First-principles data

1. Al2BiSbO8 in Cmmm: LDA (remark: doubtful: the gap is so narrow that the bands may be inverted) harmonic average of the effective mass of holes over crystal directions 1.299 m₀
2. magnesium lead tin telluride (MgPb2Sn2Te5) in Cm: PBEsol (remark: doubtful: the gap is so narrow that the bands may be inverted) harmonic average of the effective mass of holes over crystal directions 0.090 m₀
3. Be3Se2S in C2/m: sX-LDA harmonic average of the effective mass of holes over crystal directions 0.523 m₀
4. Cd5S3SeTe in Imm2: mBEEF (remark: doubtful) harmonic average of the effective mass of holes over crystal directions 0.629 m₀